Computed values

According to DFT (r2SCAN), rhombohedral lithium manganese hafnium sulfide Li4Mn3HfS8 in R-3m, No. 166 has a resistivity times mean free path along worst axis of 77.7 ×10⁻¹⁶ Ω m² and a spin polarisation of current of -3 %.

According to DFT (r2SCAN), monoclinic cerium palladium arsenide CePd3As2 in C2/m, No. 12 has a resistivity times mean free path along worst axis of 48.2 ×10⁻¹⁶ Ω m².

At the DFT (r2SCAN) level, rhombohedral intermetallic Nb2V3Ru in R-3m, No. 166 shows a resistivity times mean free path along worst axis of 13.4 ×10⁻¹⁶ Ω m².

At the DFT (r2SCAN) level, tetragonal Sc3SiN in P4/mbm, No. 127 shows a resistivity times mean free path along worst axis of 19.3 ×10⁻¹⁶ Ω m² and a spin polarisation of current of -9 %.

According to DFT (r2SCAN), SrLa2Pd2 in P4/mbm has a resistivity times mean free path along worst axis of 24.4 ×10⁻¹⁶ Ω m².

According to DFT (r2SCAN), hexagonal intermetallic Mg5Pd in P-62m, No. 189 has a resistivity times mean free path along worst axis of 11.0 ×10⁻¹⁶ Ω m².

At the DFT (r2SCAN) level, tetragonal intermetallic Pd12ZnBi3 in P4/mmm, No. 123 shows a resistivity times mean free path along worst axis of 62.8 ×10⁻¹⁶ Ω m².

At the DFT (r2SCAN) level, tetragonal intermetallic Pt2AgAu in P4mm, No. 99 shows a resistivity times mean free path along worst axis of 15.6 ×10⁻¹⁶ Ω m².